DFT (PBE) run on tetragonal intermetallic MnPdNiAl (#99), (110) face, 8.3-Å-thick slab finished: surface energy γ = 1.40 J/m2